Calculations on a dilute Sc impurity in Zr7N8 in P-1 with DFT (r2SCAN) yield a dilute heat of solution of Sc of -3.39 eV, a ΔH_sol(Sc) at saturation of 0.16 eV and a volume change per Sc solute atom of -1.5 Å³.

Calculations on In31MoTe16S32 in Cm with r²SCAN+rVV10 yield a volume per atom of 31 Å³/atom.

With hybrid DFT (HSE06), we obtain for FeGe8As7Te20 in Cm a calculated bandgap energy of 0.5 eV.

With DFT (r2SCAN), we obtain for Ta2Mo3 in I4/mmm an E_form of -0.2 eV per atom.